Computed values

Calculations on C6H3I2NO3 in P-1 with rVV10 yield a calculated band gap Eg of 1.4 eV.